Calculated properties

vdW-DF-cx gives the (10-10) facet of trigonal Ti3IrCo2 (P-3m1, #164) (film 7.3 angstroms in thickness) a net magnetization of 0.00 Bohr magnetons per atom.